bulk InAs (F-43m) in which Ge substitutes for 6.25% of the As (N_Ge = 1.1×10²¹ cm⁻³) (periodic impurity array (q = 0), undoped r2SCAN+rVV10 latt. params., w/o SOC) was studied in LAK on r²SCAN geometries (remark: not checked against measurements), where its distance of EF below the VB edge (undoped host, equal number of holes, jellium countercharge) equals 0.271 eV.

Within r2SCAN, bulk GaAs (F-43m) in which Ge substitutes for 6.25% of the As (N_Ge = 1.4×10²¹ cm⁻³) (neutral dopants arranged periodically, fixed undoped r2SCAN cell, without spin-orbit interaction) (remark: not checked against measurements) is found to have a Fermi level depth below the valence band maximum (undoped host, rigid-band approximation, same hole concentration) of 0.348 eV and a Fermi-level density of states N(EF) for the same number of holes in rigid host bands of 6.4e+21 per eV per cm³.